First-principles data

Task: estimate the r²SCAN on HSE06 geometries result for Mn on Ge's site in diamond-cubic Ge [Fd-3m] (at the measured lattice, charge -1, spin 2, about Cs symmetry, nucleus: Mn with 4 Ge at 2.46 to 2.50 Å, part of the defect and with the most spin) (remark: not checked against measurements).
Answer: e²Qq/h (⁵⁵Mn) 44.6 MHz

Q: What does r²SCAN on HSE06 geometries give for a complex of Mn incorporated on the Ga sublattice and Ge incorporated on the Ga sublattice in wurtzite gallium mononitride (charge +1, spin 2, about C1 symmetry, nucleus: Mn with 4 N at 1.92 to 2.08 Å, part of the defect and with the most spin) (remark: not checked against measurements)?
A: The e²Qq/h (⁵⁵Mn) is 88.2 MHz.

Q: What does r²SCAN on HSE06 geometries give for Mn incorporated on the Al sublattice in wurtzite aluminium nitride (charge 0, spin 2, about C3v symmetry, nucleus: Mn with 4 N at 1.91 to 1.99 Å, part of the defect and with the most spin) (remark: not checked against measurements)?
A: The e²Qq/h (⁵⁵Mn) is 114 MHz.